First-principles data

Nb$_{11}$Os in Immm, external pressure of 6 GPa / HISS / computed energy gap: 0.00 eV